DFT results

Formula, Symmetry, Case, Method, Result, measured
Ga₈In₄Li₆S₅Se₁₂Zn₂, P3̄m1, -, "an independent-particle absorption spectrum (r2SCAN, shifted to HSE06's gap)", theoretical height of the onset of absorption above the band gap 0.50 eV; birefringence at 589 nm 0.035; refractive index at 589 nm 2.75, -
As₅Br₄Ga₅H₅I, Cm, -, "an independent-particle absorption spectrum (r2SCAN+rVV10, shifted to HSE06's gap)", theoretical height of the onset of absorption above the band gap 0.33 eV; birefringence at 589 nm 0.577; refractive index at 589 nm 2.69, -
In6Ga4Te25, I-4, -, "an independent-particle absorption spectrum (r2SCAN+rVV10, shifted to HSE06's gap)", theoretical height of the onset of absorption above the band gap 0.05 eV, -
AgCa₂O₃, C2/c, -, "an independent-particle absorption spectrum (r2SCAN, shifted to HSE06's gap)", theoretical height of the onset of absorption above the band gap 0.02 eV; birefringence at 589 nm 1.891; refractive index at 589 nm 1.06, -
luzonite-type In₀.₂₅Ga₀.₇₅As, -, -, "an independent-particle absorption spectrum (r2SCAN+rVV10, shifted to G0W0's gap)", theoretical height of the onset of absorption above the band gap 0.05 eV; birefringence at 589 nm 0.000; refractive index at 589 nm 3.77, -
rock-salt MgSe, Fm-3m, -, "an independent-particle absorption spectrum (r2SCAN, shifted to G0W0's gap)", theoretical height of the onset of absorption above the band gap 0.83 eV; birefringence at 589 nm 0.000; refractive index at 589 nm 2.41, "refractive index = 2.44 (rock salt, at 589 nm)"
Br₂InK, Cmcm, -, "an independent-particle absorption spectrum (r2SCAN, shifted to HSE06's gap)", theoretical height of the onset of absorption above the band gap 0.14 eV; birefringence at 589 nm 0.800; refractive index at 589 nm 2.58, -
AcGaO₆SrTi, F4̄3m, "gap: own, wavelength: 266, thickness: 500", "an independent-particle absorption spectrum (r2SCAN, shifted to PBE0's gap)", theoretical height of the onset of absorption above the band gap 0.09 eV; refractive index at 266 nm 2.27; birefringence at 266 nm 0.000, -
ordered In₀.₅Al₁.₅Te₃, Pm, "gap: HSE06, wavelength: 589, thickness: 500", "an independent-particle absorption spectrum (r2SCAN, shifted to HSE06's gap)", theoretical height of the onset of absorption above the band gap 0.30 eV; refractive index at 589 nm 3.02; birefringence at 589 nm 0.252, -
Ag2MgO4, I41/a, -, "an independent-particle absorption spectrum (r2SCAN, shifted to HSE06's gap)", theoretical height of the onset of absorption above the band gap 0.24 eV; birefringence at 589 nm 0.368; refractive index at 589 nm 3.18, -
Bi₃LuO₆, Ia3̄, -, "an independent-particle absorption spectrum (r2SCAN, shifted to HSE06's gap)", theoretical height of the onset of absorption above the band gap 0.07 eV; birefringence at 589 nm 0.000; refractive index at 589 nm 2.48, -
ZnSi7As2, I-4m2, -, "an independent-particle absorption spectrum (r2SCAN, shifted to HSE06's gap)", theoretical height of the onset of absorption above the band gap 0.83 eV; birefringence at 589 nm 0.113; refractive index at 589 nm 3.71, -
RbSc2TaO6, R-3, "gap: HSE06, wavelength: 589, thickness: 500", "an independent-particle absorption spectrum (r2SCAN, shifted to HSE06's gap)", theoretical height of the onset of absorption above the band gap 0.18 eV; refractive index at 589 nm 1.80; birefringence at 589 nm 0.176, -
HfO₆Sn₂Ti, R3m, "gap: HSE06, wavelength: 589, thickness: 500", "an independent-particle absorption spectrum (r2SCAN, shifted to HSE06's gap)", theoretical height of the onset of absorption above the band gap 0.11 eV; refractive index at 589 nm 2.49; birefringence at 589 nm 0.159, -
InO₂Tl, R3̄m, -, "an independent-particle absorption spectrum (r2SCAN+rVV10, shifted to HSE06's gap)", theoretical height of the onset of absorption above the band gap 0.77 eV; birefringence at 589 nm 0.214; refractive index at 589 nm 3.01, -
CaSe₂Si₂, P3̄m1, -, "an independent-particle absorption spectrum (r2SCAN, shifted to HSE06's gap)", theoretical height of the onset of absorption above the band gap 0.17 eV; birefringence at 589 nm 0.128; refractive index at 589 nm 3.07, -
Na2Ca5Si4S8, P-3m1, -, "an independent-particle absorption spectrum (r2SCAN+rVV10, shifted to HSE06's gap)", theoretical height of the onset of absorption above the band gap 0.00 eV; birefringence at 589 nm 0.119; refractive index at 589 nm 2.53, -
GeSnTe₅Zn₃, R3m, -, "an independent-particle absorption spectrum (r2SCAN, shifted to HSE06's gap)", theoretical height of the onset of absorption above the band gap 0.14 eV; birefringence at 589 nm 0.905; refractive index at 589 nm 5.07, -
Cd₂GeSe₂Sn₂Te₃, R3m, "gap: own, wavelength: 589, thickness: 500", r²SCAN, theoretical height of the onset of absorption above the band gap 0.05 eV; theoretical Kane energy of the transition across the least direct gap 1.46 eV; refractive index at 589 nm 5.25; birefringence at 589 nm 1.218, -
AlAs₄GaSiZn, I4̄, "gap: own, wavelength: 589, thickness: 500", r²SCAN, theoretical height of the onset of absorption above the band gap 0.42 eV; theoretical Kane energy of the transition across the least direct gap 0.00 eV; refractive index at 589 nm 3.60; birefringence at 589 nm 0.041, -
Ni7O8, Fm-3m, "gap: G0W0, wavelength: 589, thickness: 500", "an independent-particle absorption spectrum (r2SCAN, shifted to G0W0's gap)", theoretical height of the onset of absorption above the band gap 0.01 eV; refractive index at 589 nm 3.16; birefringence at 589 nm 0.005, -
Be₂In₂O₇Si₂, Pc, -, "an independent-particle absorption spectrum (r2SCAN, shifted to HSE06's gap)", theoretical height of the onset of absorption above the band gap 0.42 eV; birefringence at 589 nm 0.344; refractive index at 589 nm 2.06, -
As₅Si, P2/m, "gap: HSE06, wavelength: 589, thickness: 500", "an independent-particle absorption spectrum (r2SCAN, shifted to HSE06's gap)", theoretical height of the onset of absorption above the band gap 0.24 eV; refractive index at 589 nm 4.09; birefringence at 589 nm 0.446, -
Rb2Te2, P63/mmc, -, "an independent-particle absorption spectrum (r2SCAN+rVV10, shifted to HSE06's gap)", theoretical height of the onset of absorption above the band gap 0.03 eV; birefringence at 589 nm 1.066; refractive index at 589 nm 2.39, -
barium pyrocarbonate, Pc, "gap: HSE06, wavelength: 266, thickness: 500", "an independent-particle absorption spectrum (r2SCAN, shifted to HSE06's gap)", theoretical height of the onset of absorption above the band gap 0.16 eV; refractive index at 266 nm 1.67; birefringence at 266 nm 0.285, -
TaW5ReS22, P1, -, "an independent-particle absorption spectrum (r2SCAN, shifted to HSE06's gap)", theoretical height of the onset of absorption above the band gap 0.47 eV; birefringence at 589 nm 0.863; refractive index at 589 nm 3.22, -
BaS₄W, I4₁/a, "gap: G0W0, wavelength: 589, thickness: 500", "an independent-particle absorption spectrum (r2SCAN, shifted to G0W0's gap)", theoretical height of the onset of absorption above the band gap 0.09 eV; refractive index at 589 nm 2.55; birefringence at 589 nm 0.027, -
As₈Cl₈FGa₈Ge₂H₉, P3m1, -, "an independent-particle absorption spectrum (r2SCAN, shifted to HSE06's gap)", theoretical height of the onset of absorption above the band gap 0.04 eV; birefringence at 589 nm 0.742; refractive index at 589 nm 2.59, -
ordered Cd₀.₅Zn₀.₅Te, I4̄2d, -, "an independent-particle absorption spectrum (r2SCAN+rVV10, shifted to HSE06's gap)", theoretical height of the onset of absorption above the band gap 0.05 eV; birefringence at 589 nm 0.030; refractive index at 589 nm 3.07, -
Lu₂S₄Zn, P3m1, "gap: HSE06, wavelength: 589, thickness: 500", "an independent-particle absorption spectrum (r2SCAN+rVV10, shifted to HSE06's gap)", theoretical height of the onset of absorption above the band gap 1.30 eV; refractive index at 589 nm 2.53; birefringence at 589 nm 0.003, -
Ba2Pb2ZrO6, R-3, -, "an independent-particle absorption spectrum (r2SCAN, shifted to HSE06's gap)", theoretical height of the onset of absorption above the band gap 0.47 eV; birefringence at 589 nm 0.029; refractive index at 589 nm 2.09, -
Mg3As2I12, P-3, -, "an independent-particle absorption spectrum (r2SCAN, shifted to HSE06's gap)", theoretical height of the onset of absorption above the band gap 0.09 eV; birefringence at 589 nm 0.186; refractive index at 589 nm 2.24, -